First-principles data

## Cd2SnS2Te (P3m1)
HSE results
remark: doubtful: it includes the strain energy of another functional's geometry
ΔH$_f$: -0.42 eV atom⁻¹